Simulation summary

TaAsO$_{5}$(100) surface [P4/n], 13.3 Å film by r2SCAN meta-GGA -> specific surface energy 1.2 J m-2
CaYCu$_{2}$Ga$_{4}$(010) surface [Amm2], 10.6 Å film by HSE06 hybrid DFT (remark: doubtful: it includes the strain energy of another functional's geometry) -> specific surface energy 1.2 J m-2
W$_{2}$Co(101) surface [I4/mcm], 5.5 Å film by r2SCAN meta-GGA -> specific surface energy 3.6 J m-2
TaNi$_{4}$P$_{2}$(001) surface [P4$_{2}$/mnm], 5.2 Å film by r2SCAN meta-GGA -> specific surface energy 2.1 J m-2
KRuO$_{3}$(010) surface [P2$_{1}$/c], 8.2 Å film by r2SCAN meta-GGA -> specific surface energy 0.5 J m-2
Lu$_{2}$Zr$_{2}$O$_{7}$(110) surface [C2/m], 16.3 Å film by HSE06 hybrid DFT -> specific surface energy 1.2 J m-2
HfTiCu(110) surface [I4mm], 10.7 Å film by GGA-PBEsol -> specific surface energy 2.1 J m-2
Ba$_{2}$SeTe(010) surface [Pmmn], 13.5 Å film by SCAN+rVV10 (remark: doubtful: it includes the strain energy of another functional's geometry) -> specific surface energy 0.4 J m-2
Rh2NiSn [Fm-3m], (110) surface, 8.6 Å film by r2SCAN meta-GGA (remark: doubtful: it includes the strain energy of another functional's geometry) -> specific surface energy 1.5 J m-2
V3W [Fm-3m], (110) surface, 10.6 Å film by PET-OMat-S (machine-learned potential) -> specific surface energy 2.6 J m-2
WGe2 [I4/mmm], (101) surface, 6.1 Å film by DFT-LDA (remark: doubtful: it includes the strain energy of another functional's geometry) -> specific surface energy 2.0 J m-2
MgHfPt$_{2}$Sb$_{2}$(110) surface [I$\bar{4}$2d], 11.1 Å film by r2SCAN+SOC (remark: doubtful: it includes the strain energy of another functional's geometry) -> specific surface energy 1.3 J m-2
K$_{2}$N$_{2}$F(010) surface [C2/m], 7.6 Å film by HSE06 hybrid DFT (remark: doubtful: it includes the strain energy of another functional's geometry) -> specific surface energy 0.2 J m-2
RhCu(100) surface [I4$_{1}$/amd], 11.1 Å film by HSE06 hybrid DFT (remark: doubtful: it includes the strain energy of another functional's geometry) -> specific surface energy 1.9 J m-2
Sc2Zr3C4 [C2/m], (110) surface, 12.5 Å film by GGA-PBEsol -> specific surface energy 3.0 J m-2
TaNb$_{2}$Al(110) surface [P4/mmm], 4.8 Å film by HSE06 hybrid DFT (remark: doubtful: it includes the strain energy of another functional's geometry) -> specific surface energy 2.3 J m-2
HgZn$_{2}$Te$_{3}$(010) surface [Imm2], 13.2 Å film by DFT-LDA -> specific surface energy 0.4 J m-2
SrGeN2 [P21/c], (001) surface, 5.2 Å film by optB88-vdW (remark: doubtful: it includes the strain energy of another functional's geometry) -> specific surface energy 1.3 J m-2
Sc$_{2}$TiRu$_{3}$Si$_{3}$(010) surface [Amm2], 5.8 Å film by rev-vdW-DF2 (remark: doubtful: it includes the strain energy of another functional's geometry) -> specific surface energy 2.4 J m-2
Ba3SrPt3 [R-3], (0001) surface, 12.0 Å film by HSE06 hybrid DFT (remark: doubtful: it includes the strain energy of another functional's geometry) -> specific surface energy 0.3 J m-2
Rb$_{2}$KOCl(110) surface [Cmcm], 11.8 Å film by optPBE-vdW (remark: doubtful: it includes the strain energy of another functional's geometry) -> specific surface energy 0.4 J m-2
Nb$_{6}$NiCu(100) surface [I4/mmm], 6.9 Å film by HSE06 hybrid DFT (remark: doubtful: it includes the strain energy of another functional's geometry) -> specific surface energy 2.3 J m-2
Pb$_{2}$STe(001) surface [C2/m], 14.3 Å film by HSE06 hybrid DFT -> specific surface energy 0.2 J m-2
MgHfZrZn(110) surface [P4mm], 6.5 Å film by PET-OMat-S (machine-learned potential) -> specific surface energy 1.4 J m-2
CrZrTaC$_{3}$(010) surface [Imm2], 4.5 Å film by WC (remark: doubtful: it includes the strain energy of another functional's geometry) -> specific surface energy 1.8 J m-2
BaHfAs$_{2}$(11$\bar{2}$0) surface [R$\bar{3}$m], 6.0 Å film by HSE06 hybrid DFT (remark: doubtful: it includes the strain energy of another functional's geometry) -> specific surface energy 0.9 J m-2
CaLaPTe(11$\bar{2}$0) surface [R3m], 19.5 Å film by SevenNet-0 (machine-learned potential) -> specific surface energy 0.8 J m-2
FeIrCo$_{4}$(110) surface [Pmmm], 8.2 Å film by HSEsol (remark: not the ground state; doubtful: it includes the strain energy of another functional's geometry) -> specific surface energy 2.4 J m-2
Zr5CN4 [Immm], (010) surface, 9.1 Å film by PET-OMAD-S (machine-learned potential) -> specific surface energy 1.5 J m-2
Ag2CdSiSeTe3 [Cm], (010) surface, 13.1 Å film by PET-OMat-S+D3(BJ) (machine-learned potential) -> specific surface energy 0.5 J m-2
LuAgTe2 [P-3m1], (11-20) surface, 10.6 Å film by HSE12s (remark: doubtful: it includes the strain energy of another functional's geometry) -> specific surface energy 0.5 J m-2
Sn5SSe4 [C2/m], (100) surface, 18.1 Å film by DFT-LDA (remark: doubtful: it includes the strain energy of another functional's geometry) -> specific surface energy 0.5 J m-2